AM05 predicts that the (110) L10 FePt surface (3.8-Å-thick slab) has a net magnetization of 1.8 μ_B/atom.
vdW-DF-cx predicts that a freestanding sheet of CrSiTe3 (R-3, No. 148) (1 ML) has a net magnetization of 0.6 μ_B/atom.
PBEsol predicts that PrSrBaSbO6 (F-43m, No. 216) has a net magnetization of 0.2 μ_B/atom.
PBEsol predicts that a film, in (0001) orientation, of Co2Fe (approx. thickness: 12 Å, orientation: {111} (parent cubic basis), substitution: Pd for outermost Co) has a net magnetization of 1.5 μ_B/atom.
LDA predicts that the (110) half-Heusler FeVSb surface (8.2-Å-thick slab) has a net magnetization of 0.0 μ_B/atom.
LDA predicts that the (111) L12 FePd3 surface (11.2-Å-thick slab) (remark: doubtful) has a net magnetization of 1.0 μ_B/atom.
PBE+U predicts that CrF2 (P2_1/c, No. 14) has a net magnetization of 1.3 μ_B/atom.
HSE06 gives a (001) slab of hübnerite (WMnO4) (5.0-Å-thick slab) a net magnetization of 0.8 μ_B/atom.
PBE gives Co4C (Pm-3m, No. 221) a net magnetization of 1.2 μ_B/atom.
r2SCAN+rVV10 predicts that a freestanding sheet of poitevinite (H2CuSO5) (number of layers: 2) has a net magnetization of 0.1 μ_B/atom.
LDA gives Co3NiAl4 (Im-3m) a net magnetization of 0.0 μ_B/atom.
optB88-vdW gives the (100) monoclinic NiNaO2 surface (5.0-Å-thick slab) a net magnetization of 0.2 μ_B/atom.